* Pb2 Ti1 Zn1 (space group No. 123): DFT-HSE06 softest optical mode frequency at q = 0 (negative if unstable) -35.63 1/cm
* Ag1 Al3 Bi2 Se2 (space group No. 115): PET-OMat-S (machine-learned potential) softest optical mode frequency at q = 0 (negative if unstable) 34.35 1/cm